Simulation summary

When Hg at the Ag position (Hg$_{\mathrm{Ag}}$) in Rb$_2$AgFeF$_6$ (space group Fm-3m) (1 in 4) is calculated with mBEEF (remark: not the ground state; doubtful: it includes the strain energy of another functional's geometry), the substitutional energy is 1.04 eV.
When Hg substituting for Cu (site 1 of 2) in Cu3PSe4 (space group Pmn21) (1 in 12) is calculated with hybrid DFT (HSE06) (remark: doubtful: it includes the strain energy of another functional's geometry), the substitutional energy is 1.48 eV.
When Fe at the Al position (Fe$_{\mathrm{Al}}$) in C54 RuAl$_2$ (1 in 32) is calculated with PET-OMat-S (machine-learned potential), the substitutional energy is 1.58 eV.
We ran MACE-MPA-0 (machine-learned potential) on S at the O position (S$_{\mathrm{O}}$) (site 1 of 4) in Ba$_2$MgO$_3$ (space group C2/c) (1 in 12) and found that its substitutional energy is 2.52 eV.
When Ga substituting for Zn (site 2 of 3) in CdHg2Zn3S6 (space group P3m1) (1 in 9) is calculated with optB88-vdW (remark: doubtful: it includes the strain energy of another functional's geometry), the substitutional energy is 0.94 eV.
When Pb at the Sn position (Pb$_{\mathrm{Sn}}$) (next to 3 S and 3 Se) in ZrSn$_2$S$_2$Se$_4$ (space group P3m1) (1 in 8) is calculated with DFT (LDA) (remark: doubtful: it includes the strain energy of another functional's geometry), the substitutional energy is 1.13 eV.
We ran DFT (r2SCAN) on Pd substituting for Ag (site 1 of 4) in Ag4Cu3Al (space group R3m) (1 in 16) and found that its substitutional energy is -0.51 eV.
We ran DFT (r2SCAN) on In substituting for Cd (site 1 of 5) in Cd5ZnSe6 (space group P1) (1 in 10) and found that its substitutional energy is 1.01 eV.
We ran DFT (LDA) on Al at the As position (Al$_{\mathrm{As}}$) (next to 6 Cr and 3 Ti) in TiCrAs (space group P-62m) (1 in 9) (remark: doubtful: it includes the strain energy of another functional's geometry) and found that its substitutional energy is 1.92 eV.
When Cl substituting for O (site 2 of 3) in KInGe2O6 (space group C2/c) (1 in 24) is calculated with MACE-MPA-0+D3(BJ) (machine-learned potential), the substitutional energy is 1.97 eV.
We ran PET-OMat-S (machine-learned potential) on Rh at the Hf position (Rh$_{\mathrm{Hf}}$) in monoclinic HfO$_2$ (space group P2$_1$/c) (1 in 8) and found that its substitutional energy is 9.77 eV.
We ran SOGGA on Sb at the Te position (Sb$_{\mathrm{Te}}$) (site 4 of 4) in ordered Hg$_{0.375}$Zn$_{0.625}$S$_{0.5}$Te$_{0.5}$ (space group Pm) (1 in 8) and found that its substitutional energy is 1.25 eV.
When Cd substituting for Al (site 1 of 2) in ScInAl2N4 (space group Pmm2) (1 in 8) is calculated with hybrid DFT (HSE06), the substitutional energy is 5.83 eV.
We ran DFT (r2SCAN) on Cd at the vanadium position (Cd$_{\mathrm{V}}$) in rutile VO$_2$ (space group P4$_2$/mnm) (1 in 8) (remark: doubtful) and found that its substitutional energy is 4.39 eV.
When Mo at the Al position (Mo$_{\mathrm{Al}}$) in L12 TiAl$_3$ (space group Pm-3m) (1 in 24) is calculated with PET-MAD-S 1.6 (machine-learned potential), the substitutional energy is -0.03 eV.
When Co substituting for Ni in Fe2PtNiN (space group P4/mmm) (1 in 6) is calculated with MACE-MPA-0 (machine-learned potential), the substitutional energy is -0.04 eV.